Computed values

DFT-r2SCAN gives a ScCuBaSeS2(011) slab [Cmcm] (terminated by Cu over SeS) a surface energy of 0.6 J/m². r2SCAN with HSE06 band edges gives Li on Mg's site in LaMg2NbN4 [Pmn21] (in the growth that favours it most) (remark: further charges may be stable) an E_form at the VBM (q = +1) of 2.06 eV, an E_form at the VBM (q = 0) of 2.31 eV and an E_form at the VBM (q = -1) of 2.69 eV. DFT-r2SCAN predicts that a C1b RhMnSb(111) slab (terminated by Sb over Rh and, on the other side, terminated by Mn over Rh) has an avg. surface energy γ_s of 1.09 J/m² and a directionally averaged mean tensile surface stress f of -0.7 N/m. DFT-r2SCAN gives a GeMoO4(110) slab [I41md] (terminated by 2 O over GeMo) a tensile surface stress τ averaged over in-plane directions of 1.5 N/m. DFT-r2SCAN predicts that a cryolite-type trisodium hexahydroaluminate(001) slab (terminated by H over H and NaAl, from the bulk band edges) has an IP of 4.9 eV. DFT-r2SCAN predicts that a neutral Sn monovacancy in NbSnS2 [P63/mmc] (Sn-rich conditions) has a formation energy without structural relaxation of 0.58 eV and a change in net magnetisation of 0.0 μ_B. DFT-r2SCAN gives a HgCuAgGeS4(103) slab [I-4] (terminated by S over Ge, from the bulk band edges) an IP of 5.5 eV. DFT-HSE06 gives the (331) surface of cubic ZrO2 [Fm-3m] (ending in O over Zr, from the bulk band edges) an IP of 6.8 eV. DFT-r2SCAN gives the (101) surface of ErSF [P4/nmm] (ending in S over F, from the bulk band edges) (remark: 4f levels left out) a conduction band minimum below the vacuum level of 4.9 eV. DFT-HSE06 gives a Ta dopant on a Hf site next to a Si dopant on a Hf site in HfO2 (hafnium dioxide) [Pca21] (remark: some electrons of Si_Hf–Ta_Hf(-4) may be the host's own; the host may rearrange around Si_Hf–Ta_Hf(-4)) a magnetic moment (q = -4) of 1 μ_B. DFT-HSE06 gives a RhAg2F5(001) slab [Cmcm] (terminated by AgF2 over RhF, from the bulk band edges) a conduction band minimum below the vacuum level of 5.2 eV. r2SCAN+rVV10 predicts that a BiGaBa2P(100) slab [P21/m] (terminated by P over Ba) has a tensile surface stress τ averaged over in-plane directions of 0.4 N/m. DFT-HSE06 gives a H interstitial in GaInO3 [R-3] a charge-state transition level (+/0) referenced to the VBM of 3.40 eV and a charge-state transition level (+/0) under the CBM of 0.02 eV. r2SCAN with HSE06 band edges predicts that a Mg antisite on the Pt site in Pt3Mg2O8 [C2/m] (2a position, fractional coordinates 0, 0, 0, equilibrated with the crystal's decomposition phases) has an E_form at the VBM (q = -2) of 3.36 eV. r2SCAN+rVV10 gives a random alloy of Mo0.5Ta0.5Se2 [P63/mmc] a mean nearest-neighbor Mo–Se bond distance of 2.55 Å and a mean nearest-neighbor Ta–Se bond distance of 2.58 Å. DFT-r2SCAN predicts that a ZnPtY(001) slab [Pnma] (terminated by Zn over Pt) has a shift of the outer Zn atoms toward the vacuum, relative to the slab midplane of -0.07 Å. DFT-r2SCAN predicts that the (100) surface of CuZrF6 [P-1] (ending in half a plane of Cu over F) has a shift of the outer Cu atoms toward the vacuum, relative to the slab midplane of -1.50 Å. DFT-r2SCAN predicts that a substitutionally disordered alloy of La3Ir0.5Nb0.5O7 [Cmcm] has a mean abs. μ_spin in Ir spheres of 0.80 μ_B. DFT-HSE06 gives K on Ba's site in BaSrMgSi2O7 [P21] (remark: further charges may be stable) a charge-state transition level (0/−) referenced to the VBM of 0.64 eV and a charge-state transition level (0/−) under the CBM of 5.66 eV. DFT-r2SCAN predicts that the (01-12) surface of Ba4TiRu3O12 [R-3m] (ending in BaO over BaO2) has a surface energy of 1.0 J/m². DFT-r2SCAN gives a Zr4YO9(203) slab [P1] (terminated by Zr2O4 over YZrO3 and, on the other side, terminated by ZrO over O) an avg. surface energy γ_s of 1.36 J/m² and a directionally averaged mean tensile surface stress f of 1.0 N/m. DFT-HSE06 gives S migration by the vacancy mechanism in GaP [F-43m] (zinc-blende, on P's site, paired with a vacancy of P, charge +2) (remark: The guest and the vacancy have formal charges of one sign, so they may repel, and be kept together only by the definition) a migration energy (E_m) for three-dimensional transport of 2.67 eV and a highest saddle-point energy for solute jumps of 2.08 eV. DFT-HSE06 gives an Al dopant on a Te site in γ-tellurium dioxide [P212121] a charge-state transition level (−/3−) referenced to the VBM of 3.71 eV and a charge-state transition level (−/3−) under the CBM of 0.54 eV. r2SCAN with HSE06 band edges gives interstitial Al in rutile TiO2 [P42/mnm] (remark: further charges may be stable) a N_unpaired (q = +3) of 0.00 and a N_unpaired (q = +2) of 1.